DFT results

PBEsol run on CaSr3CdO5 (#8) finished: mean atomic volume = 15.4 A^3/atom
OFR2 run on IrMn5(10-10) surface (#189), film 15.1 angstroms in thickness finished: WF = 4.35 eV
PBEsol run on ordered PuAs0.5P0.5 (#123) finished: average DOS within approximately ±0.4 eV of the Fermi level = 2.974 states/eV per atom, electron spin polarization in an energy window around E_F = 95.83 %, highest zone-center phonon frequency of the computed cell = 224.9 1/cm, largest local spin magnetic moment μ_spin = 4.599 Bohr magnetons, energy of mixing ΔE_mix (reference states: PuAs and PuP, both in space group Fm-3m) = 15.71 meV/atom
r2SCAN+rVV10 run on Ni3TiSi4 (#6), neutral titanium self-interstitial, supercell of 32 atoms (remark: doubtful: a label or description may not fit the structure that was computed) finished: average DOS within approximately ±0.4 eV of the Fermi level = 0.462 states/eV per atom
PBEsol run on EuMg2(10-10) surface (#194), film 10.8 angstroms in thickness finished: mean nearest-neighbour distance = 3.225 Å, slab thickness between the outermost nuclei = 9.009 Å, closest atom–atom distance = 3.044 Å
LDA run on Ta3W3C2N4 (P3m1) finished: average DOS within approximately ±0.4 eV of the Fermi level = 0.177 states/eV per atom
r2SCAN run on CaCsAt3 (#194), barium replacing cesium, 1/6 substitution (remark: doubtful: the moment doesn't fit the electron count, so bands are partly filled on this k-mesh) finished: total magnetization of the cell = 0.750 Bohr magnetons, largest local spin magnetic moment μ_spin = 0.350 Bohr magnetons
r2SCAN-L run on ZnCu2Au (#123), indium replacing zinc, 1/8 substitution finished: average DOS within approximately ±0.4 eV of the Fermi level = 0.302 states/eV per atom